Simulation summary

When tetragonal TaSn2 (I4/mcm) is calculated with DFT (r2SCAN), the electronic density of states near the Fermi level (within about 0.4 eV) is 0.511 states/eV per atom, the direction-averaged Drude plasma frequency is 5.277 eV, the ħω_p,ab is 5.028 eV, the c-axis Drude plasma frequency is 5.744 eV, the bulk resistivity × MFP, directional mean is 11.70 10⁻¹⁶ Ω m² and the (ρλ)_ab is 12.37 10⁻¹⁶ Ω m².
We ran DFT (r2SCAN) on tetragonal ScTiZr6Cu4 (I4mm) (-1.2% biaxial strain in the (001) plane) and found that its electronic density of states near the Fermi level (within about 0.4 eV) is 0.679 states/eV per atom, its elastic strain energy is 2.412 meV atom⁻¹ and its average in-plane stress (σ_xx + σ_yy)/2 (tensile > 0) is -1.704 GPa.
When trigonal Ti3SeS5 (P31m) is calculated with DFT (LDA), the electronic density of states near the Fermi level (within about 0.4 eV) is 0.298 states/eV per atom.
When monoclinic La4RuIrAg2 (Pm) is calculated with BEEF-vdW, the electronic density of states near the Fermi level (within about 0.4 eV) is 0.711 states/eV per atom and the La2IrAg–La2RuAg mixing energy (P21/m endmembers as reference) is -1.557 meV atom⁻¹.
When orthorhombic TaAu (Cmmm) is calculated with vdW-DF2, the electronic density of states near the Fermi level (within about 0.4 eV) is 0.771 states/eV per atom.
When rhombohedral CaNi4O8 (R-3m) (-1.5% uniaxial strain along [0001]) is calculated with DFT-PBEsol, the electronic density of states near the Fermi level (within about 0.4 eV) is 0.617 states/eV per atom, the degree of spin polarisation around E_F is 33.27 %, the largest atomic spin magnetic moment is 1.218 μB, the elastic strain energy is 0.890 meV atom⁻¹ and the uniaxial normal stress (compression negative) is -1.615 GPa.
We ran DFT (LDA) on hexagonal WV3S8 (P-6m2) and found that its electronic density of states near the Fermi level (within about 0.4 eV) is 0.585 states/eV per atom, its degree of spin polarisation around E_F is -0.83 % and its largest atomic spin magnetic moment is 0.169 μB.
When monoclinic HfV3S3Se5 (Pm) is calculated with DFT (LDA), the electronic density of states near the Fermi level (within about 0.4 eV) is 0.708 states/eV per atom, the degree of spin polarisation around E_F is 28.06 % and the largest atomic spin magnetic moment is 0.840 μB.
We ran DFT (r2SCAN) on monoclinic Hf3MoGa2 (P2/m) and found that its electronic density of states near the Fermi level (within about 0.4 eV) is 0.332 states/eV per atom and its max. Γ phonon freq. (computed cell) is 234.1 cm^-1.
When FeCo3Al2 (P4/mmm) is calculated with DFT-PBEsol, the electronic density of states near the Fermi level (within about 0.4 eV) is 0.488 states/eV per atom, the degree of spin polarisation around E_F is -7.39 % and the largest atomic spin magnetic moment is 2.808 μB.
We ran vdW-DF-cx on rhombohedral MnIrBr6 (R-3) and found that its electronic density of states near the Fermi level (within about 0.4 eV) is 0.563 states/eV per atom and its largest atomic spin magnetic moment is 3.857 μB.
We ran LAK on monoclinic Mg2Pd2Al (C2/m) and found that its electronic density of states near the Fermi level (within about 0.4 eV) is 0.333 states/eV per atom.
We ran MS0 on rock-salt ZrC (Fm-3m) and found that its electronic density of states near the Fermi level (within about 0.4 eV) is 0.139 states/eV per atom.
We ran DFT (LDA) on monoclinic ZrWO4 (Pc) and found that its electronic density of states near the Fermi level (within about 0.4 eV) is 0.372 states/eV per atom.
We ran hybrid DFT (HSE06) on trigonal Ga2AlN2P (P3m1) and found that its electronic density of states near the Fermi level (within about 0.4 eV) is 0.036 states/eV per atom.
We ran MS-B86bl on tetragonal TaVCu6Zn4 (I4/mmm) (+2.4% shear strain between [110] and [001]) and found that its electronic density of states near the Fermi level (within about 0.4 eV) is 0.487 states/eV per atom.
We ran BEEF-vdW on Zr2CuAs3 (P-4m2) and found that its electronic density of states near the Fermi level (within about 0.4 eV) is 0.450 states/eV per atom.
When V (Im-3m) is calculated with DFT-PBEsol, the electronic density of states near the Fermi level (within about 0.4 eV) is 1.637 states/eV per atom and the max. Γ phonon freq. (computed cell) is 268.2 cm^-1.
When triclinic TaSb2 (P-1) is calculated with SOGGA, the electronic density of states near the Fermi level (within about 0.4 eV) is 0.211 states/eV per atom.
We ran DFT-PBEsol on monoclinic Sc4Ga3Si5 (Cm) and found that its electronic density of states near the Fermi level (within about 0.4 eV) is 0.473 states/eV per atom, its VRH shear modulus G is 58.72 GPa, its E_VRH is 144.9 GPa, its max. Γ phonon freq. (computed cell) is 350.1 cm^-1, its Poisson's ratio from the Hill-averaged bulk and shear moduli is 0.234 and its aggregate compressional wave velocity V_P is 6.211 km/s.
We ran DFT-PBEsol on monoclinic Mn4FeGa (C2/m) (remark: doubtful) and found that its electronic density of states near the Fermi level (within about 0.4 eV) is 1.025 states/eV per atom, its degree of spin polarisation around E_F is -1.72 % and its largest atomic spin magnetic moment is 1.895 μB.
When Mg3Hf3NiPd5 (Cmm2) (at 16 GPa) is calculated with vdW-DF3-opt2, the electronic density of states near the Fermi level (within about 0.4 eV) is 0.642 states/eV per atom.
We ran BEEF-vdW on V2Te (P4/nmm) and found that its electronic density of states near the Fermi level (within about 0.4 eV) is 0.871 states/eV per atom.
We ran DFT-PBEsol on tetragonal Ti6Nb2PdPt3 (I4mm) and found that its electronic density of states near the Fermi level (within about 0.4 eV) is 1.143 states/eV per atom and its max. Γ phonon freq. (computed cell) is 283.1 cm^-1.